gaseous [Zn(NEtMe)2]2 by PBE0-D3(BJ) -> closest Zn-N separation between the central atom and its ligands 1.831 Å, longest Zn–N distance from central atom to ligand 2.048 Å, intrinsic atomic orbital (IAO) charge of the central Zn atom 1.37 e, net atomic charge of the central zinc atom by Bader partitioning 1.10 e, separation of the two central atoms 2.804 Å
gaseous [Zn(Me-amd)2]2, Me-amd: N,N'-dimethylacetamidinato by PBE0-D3(BJ) -> closest Zn-N separation between the central atom and its ligands 1.969 Å, longest Zn–N distance from central atom to ligand 2.079 Å, intrinsic atomic orbital (IAO) charge of the central Zn atom 1.42 e, net atomic charge of the central zinc atom by Bader partitioning 1.20 e, separation of the two central atoms 2.903 Å
gaseous Zn(Me-amd)2⁻, doublet, rearranged, anion of: bis(N,N'-dimethylacetamidinato)zinc by ωB97X-D3(BJ) (remark: the ion is at best metastable) -> closest Zn-N distance 1.998 Å
gaseous Zn(Me-amd)2, Me-amd: N,N'-dimethylacetamidinato by PBE0-D3(BJ) -> closest Zn-N separation between the central atom and its ligands 2.025 Å, longest Zn–N distance from central atom to ligand 2.028 Å, intrinsic atomic orbital (IAO) charge of the central Zn atom 1.41 e, net atomic charge of the central zinc atom by Bader partitioning 1.22 e